| crystal | symmetry | system | method | calculated band gap [eV] |
|---|---|---|---|---|
| MoRu3 intermetallic | Imm2 | -0.75% uniaxial strain along [001] | PBE | 0.0 |